First-principles data

Crystal & Symmetry & Theory & Result \\
\hline
Ca$_5$YGa$_6$ & Immm, No. 71 & r2SCAN meta-GGA & electric field gradient (EFG) V$_{zz}$ at yttrium nuclei -2.31 ×10²¹ V/m²; yttrium electric field gradient (EFG) asymmetry parameter 0.53 \\
LaRh3As & I4mm & r2SCAN meta-GGA & (ρλ)_max (worst transport axis) 18.8 ×10⁻¹⁶ Ω m² \\
Ba$_4$AgInSe$_6$ & P2$_1$/c, No. 14 & r²SCAN+rVV10 & calculated VBM–CBM gap 1.69 eV \\
Rb2TlInBr4 & P2/m & HSE06 hybrid DFT & calculated min. direct gap 3.50 eV; calculated E$_{gap}$ with SO coupling 3.33 eV; calculated smallest direct gap including spin–orbit coupling (SOC) 3.39 eV \\
YbNiB$_4$ & Pbam, No. 55 & r2SCAN meta-GGA & smallest boron–boron separation d$_{min}$ 1.71 Å; first-neighbor distance r(Ni–B) 2.19 Å; first-neighbor distance r(Yb–B) 2.54 Å \\
Ca2CuZn & R3m & r²SCAN+rVV10 & imaginary part of the interband dielectric function at 3 eV 2.3; imaginary part of the interband dielectric function at 5 eV 2.6 \\
Ca3Zn2Ga & P4/mmm & r2SCAN meta-GGA & V/N 24.4 Å3/atom \\
Rb$_2$LiYCl$_6$ & P2$_1$/c, No. 14 & r²SCAN+rVV10 & first-neighbor distance r(Li–Cl) 2.54 Å; first-neighbor distance r(Y–Cl) 2.62 Å; first-neighbor distance r(Rb–Cl) 3.34 Å \\
Ag$_2$AlTeSe$_4$ & P1, No. 1 & r²SCAN+rVV10 & V/N 25.7 Å3/atom \\
SrCd$_2$Sb$_2$ & P-3m1, No. 164 & r²SCAN+rVV10 & average net Bader charge per Sr atom 1.43 e; average net Bader charge per Cd atom 0.35 e; average net Bader charge per Sb atom -1.07 e \\
Rb$_2$Ni$_2$TeO$_6$ & C2/m, No. 12 & r²SCAN+U & ΔE$_f$ -1.48 eV/atom \\
ThH2I2 & R-3m & r²SCAN+rVV10 shifted to the HSE06 gap & direct absorption edge (α = 1 μm⁻¹) 3.04 eV; calculated excess of the optical onset over the energy gap 0.01 eV; direct absorption edge (α = 10 μm⁻¹) 3.50 eV; 589 nm absorption coefficient due to k-conserving transitions 0.00 per μm; ideal solar cell efficiency for a 0.5 μm thick absorber with direct absorption only 4.0 % \\